First-principles data

1. reaction WCp2* + O* → W(cyclo[CCHCHCHCH])(Cp)* + OH* on W(110): harmonic transition-state theory on optB88-vdW//rev-vdW-DF2 (remark: the same calculation in rev-vdW-DF2 missed its lab check on barriers) log10 of the forward rate coefficient in s⁻¹ per surface site at 200 °C, for unit coverages of the reactants -4.3, log10 of the forward rate coefficient in s⁻¹ per surface site at 300 °C, for unit coverages of the reactants -1.4, log10 of the forward rate coefficient in s⁻¹ per surface site at 400 °C, for unit coverages of the reactants 0.6, base-10 logarithm of the per-site reverse rate constant in s⁻¹ at 300 °C and unit coverages 2.7